DFT results

compound; symmetry; system; method; nearest-neighbor Li-F distance (charge state +1) [angstrom]; Li off-site displacement, q = +1 [angstrom]; nearest-neighbor Li-F distance (charge state 0) [angstrom]; Li off-site displacement, q = 0 [angstrom]; nearest-neighbor Li-F distance (charge state -1) [angstrom]; Li off-site displacement, q = -1 [angstrom]
rutile F2Mg; P4_2/mnm; Li_{Mg} defect; DD-RSH-CAM; 1.95; 0.00; 1.77; 0.38; 2.03; 0.01